Simulation summary

Mn$_{3}$FeSe$_{5}$ [P1, No. 1] / hybrid DFT (HSE06) / average volume per atom 25.6 Å³ per atom
LiLaReO$_{5}$ [C2/c, No. 15] / DFT (r2SCAN) / ρ 6.59 g/cm^3 / E$_{compound}$ − E$_{competing}$ phases 55 meV per atom / atomisation energy per atom 5.92 eV per atom